crystal	symmetry	case	method	result	measured
ordered In$_2$Se$_{2.5}$S$_{0.5}$	P1	-	HSE06 hybrid DFT	calculated least direct gap 1.64 eV; calculated band gap with spin-orbit coupling 1.60 eV	-
ScVB$_4$(10-13)	P6/mmm	-	r2SCAN meta-GGA	surface energy 3.06 J/m2	-
Y$_2$Cu$_3$(010)	Cmcm	-	r2SCAN meta-GGA	adsorption energy of H2O by r2SCAN -0.90 eV; adsorption energy of NH3 by r2SCAN -0.95 eV; adsorption energy of H2O less that of NH3 by r2SCAN 0.043 eV	-
HfZrCo4B4	P4/mmm	-	r2SCAN meta-GGA	bulk modulus 252 GPa	-
HfZrAg2Ga2	P-6m2	(10-13) surface	r2SCAN meta-GGA	surface energy 1.59 J/m2	-
BaThPd$_2$P$_2$	P6$_3$/mmc	-	r2SCAN meta-GGA	shear modulus 43 GPa; Young's modulus 111 GPa	-
Fe$_{64}$RhSi$_{63}$	Pm-3m	-	r2SCAN meta-GGA	energy of formation -0.26 eV/atom	-
Ba$_8$Zn$_{15}$BeO$_{24}$	Fmm2	-	r2SCANh	net moment 0.00 μB/atom	-
CaCd$_4$Te$_5$(11-20)	P3m1	-	DFT (PBEsol)	surface energy 0.24 J/m2	-
CaB$_4$(101)	P4/mbm	-	r2SCAN meta-GGA	work function 4.05 eV	-
YCu6O8	Fm-3m	-	r2SCAN meta-GGA	calculated band gap 0.00 eV	-
NaCdBi	Pnma	-	r2SCAN+rVV10	volume 28.1 Å³/atom	-
TlNdTe$_2$(10-14)	R-3m	-	r2SCAN+rVV10	surface energy 0.42 J/m2	-
1T-TiTe$_2$	P-3m1	-	r2SCAN+rVV10	density 6.11 g/cm³; cohesive energy 4.11 eV/atom; states at Fermi level 0.41 per eV per atom	density 6.26 g/cm³ (CdI2 type, X-ray diffraction), cohesive energy 3.84 eV per atom (heats of formation)
Ra$_3$Ru$_2$O$_7$	I4/mmm	-	r2SCAN meta-GGA	shear modulus 58 GPa; Young's modulus 149 GPa	-
ZnIn2SnP4	I-4	-	HSE06 hybrid DFT	net moment 0.00 μB/atom	-
TiNb2	Cmcm	(041) surface	DFT (PBEsol)	surface energy 2.24 J/m2	-
NiRhSn$_4$	I422	-	r2SCAN meta-GGA	calculated band gap 0.00 eV	-
LiCu2Sn	P63/mmc	-	DFT (PBEsol)	density 7.13 g/cm³; energy above competing phases 2 meV/atom; states at Fermi level 0.22 per eV per atom	-
TeSeO$_4$	Cc	-	HSE06 hybrid DFT	calculated band gap 4.18 eV	-
rock salt PbSe	-	-	a search for surface states (r2SCAN+rVV10)	calculated reach of empty surface states into the gap 0.00 eV; calculated reach of filled surface states into the gap 0.00 eV; calculated part of the gap that surface states fill 0.00 eV	-
Y3Zr2Sb3	P63/mcm	-	DFT (PBEsol)	energy of formation -0.99 eV/atom	-
GaAs	-	-	an optimally tuned hybrid (PBE-based, with a spin-orbit correction)	calculated excess of the least direct gap over the band gap, by the optimally tuned hybrid 0.00 eV	-
Hf$_2$TlC MAX phase	-	face: (0 0 1), rich: Tl	r2SCAN meta-GGA	surface energy of the lowest termination of (001) at the Tl-rich limit 1.06 J/m²; work function of the lowest termination of (001) at the Tl-rich limit 4.33 eV	-